Within DFT-r2SCAN, SnPbSi₄C₃Ge₃ (space group Cm) (remark: doubtful: the cell and its end members may not have kept one structure) is found to have a mixing enthalpy with respect to Cm Sn₂Si₄C₃Ge₃ and Cm Pb₂Si₄C₃Ge₃ of 55.77 meV atom⁻¹.